DFT results

formula	space group	system	method	remark	result	experimental value
YB₆	Pm3̄m, No. 221	-	r2SCAN	-	density of states within about 0.2 eV of the Fermi level 0.120 states/eV per atom; shear modulus (Hill average) 92.83 GPa; Young's modulus (Hill average) 237.7 GPa; elastic constant C11 485.5 GPa; elastic constant C12 27.26 GPa; elastic constant C44 45.37 GPa	Young's modulus 383 GPa
Pd₂CoNi	P6̄m2, No. 187	-	EAM (force field)	-	shear modulus (Hill average) 49.94 GPa; Young's modulus (Hill average) 136.0 GPa; elastic constant C11 253.0 GPa; elastic constant C12 149.3 GPa; elastic constant C13 107.5 GPa; elastic constant C33 243.5 GPa	-
LiZrNbAg	Pmm2, No. 25	+1% (100) biaxial strain	PBEsol+D3(BJ)-ATM	-	density of states within about 0.2 eV of the Fermi level 0.880 states/eV per atom; mean in-plane stress, positive in tension 1.838 GPa	-
Sn₆S₃SeTe₂	C2/m, No. 12	-	PET-MAD-S 1.6 (machine-learned potential)	without LO-TO splitting	highest zone-center phonon frequency 172 cm-1	-